Calculated properties

ordered Hg0.5Cd0.5S (Cm) by r2SCAN+D3(BJ)+SOC → volume 25.2 Å³/atom
Hg3ZnSeS2Te (Cm) by HSE → volume 27.4 Å³/atom
ZrTi2O6 (Cm), external pressure of 10 GPa by CHGNet 0.3.0 (machine-learned potential) → volume 11.3 Å³/atom
CaCdO2 (P4/mmm) by r²SCAN → volume 13.4 Å³/atom
Mg2In2O5 (R3m), +1.5% uniaxial strain parallel to [0001] by r²SCAN → volume 13.0 Å³/atom
SrIrCuZn (R3m) by HSE → volume 21.5 Å³/atom
K2Cu2SeS (C2/m) by GGA-PBEsol → volume 22.3 Å³/atom
HInS2 (R3m) by PBEsol+D3(BJ) → volume 19.4 Å³/atom
VMoAs2 (P-3m1) by optB88-vdW → volume 15.9 Å³/atom
LaZnSi (P63/mmc) by r2SCAN+D4 → volume 22.3 Å³/atom
Rb2Li2ZrTe4 (C222) by r²SCAN → volume 36.5 Å³/atom
CaMg5As4 (P-3m1), -3% equibiaxial strain in (10-10) by HSE → volume 21.4 Å³/atom
SrCaZnAs2 (Cmc21), +0.8% equibiaxial strain in (100) by PET-OMAD-S (machine-learned potential) → volume 24.6 Å³/atom
ordered Mg0.25Zn0.75O (R-3m), external pressure of 8 GPa by PET-OMat-S (machine-learned potential) → volume 9.6 Å³/atom
ordered Cd0.2Zn0.8O (R3m) by GGA-PBEsol → volume 12.5 Å³/atom
GaBi3Se3Te3 (Pm) by rVV10 → volume 31.6 Å³/atom